Simulation summary

With HSE06 hybrid DFT, we obtain for a Ga-on-Sn substitution in SnGe₅SeTe₅ (P1) (on 1 of 4 sublattice sites) a calculated largest energy gap near the Fermi level of 0.592 eV and a calculated energy of the lowest unoccupied state relative to the highest occupied state of 0.000 eV. With r2SCAN50, we obtain for ScLiNa₂Cl₆ (R3) a calculated largest energy gap near the Fermi level of 9.015 eV and a calculated energy of the lowest unoccupied state relative to the highest occupied state of 9.015 eV.